Compound; Space group; System; experiment; Functional; Remark; Result
Ca2ZnNAs; P4/mmm; -; -; HSE06; -; E_form -0.8 eV per atom
B₄InSb₅; #8; Ge-on-B substitution (site 2 of 2), 1 in 12; -; r2SCAN; -; near-Fermi-level density of states (DOS, window half-width ≈ 0.4 eV) 0.150 states/eV per atom
AlAs₃In₂(1 1 0); #36; 4.1 Å film; -; MACE-MPA-0 (machine-learned potential); -; γ_surf 0.4 J/m^2
AlNb₂V₃; #166; -; -; r2SCAN; -; "unit-cell edge length a 4.902 Å; c-axis length 13.15 Å"
ordered In₀.₃₇₅Ga₀.₃₇₅Al₀.₂₅Sb; #8; neutral interstitial F atom, 48-atom cell, from the pure elements; -; r2SCAN; -; defect formation energy -2.5 eV
aluminate sodalite Al₆Cd₄O₁₂Te; -; Pb-on-Al substitution, 1 in 12; -; PBEsol+D3(BJ); doubtful: the moment doesn't fit the electron count, so bands are partly filled on this k-mesh; "total spin moment ms of the cell 0.749 μ_B; maximum spin magnetic moment on a single atom 0.122 μ_B"
Li₇O₆Ta; #146; Fe-on-Li substitution (site 1 of 3), 1 in 28; -; PBEsol; -; "total spin moment ms of the cell 3 μ_B; maximum spin magnetic moment on a single atom 2.946 μ_B"
ordered In₀.₂₅Al₀.₆₂₅Ga₀.₁₂₅Sb₀.₂₅As₀.₇₅; #42; -; -; r2SCAN; -; E_form -0.4 eV per atom
ordered In₀.₆₂₅Ga₀.₃₇₅Te; #139; neutral antisite Te on the Ga sublattice (site 1 of 2), 32-atom cell; -; MS-B86bl; -; near-Fermi-level density of states (DOS, window half-width ≈ 0.4 eV) 0.394 states/eV per atom
bct Sn(0 0 1); #139; 11.8 Å film; Sn (A5, I41/amd): work function = 4.31 eV (photoelectric); optB86b-vdW; -; vacuum work function 4.3 eV
Ga₂Sr₂Zn(0 1 0); #12; 4.7 Å film; -; r2SCAN; -; γ_surf 0.7 J/m^2
BaCuIrRh; #160; -; -; r2SCAN; -; "elastic constant C12 93.61 GPa; elastic constant C13 19.56 GPa; elastic constant C33 124.8 GPa; elastic constant C44 8.77 GPa; maximum spin magnetic moment on a single atom 0.523 μ_B; VRH Poisson's ratio 0.332"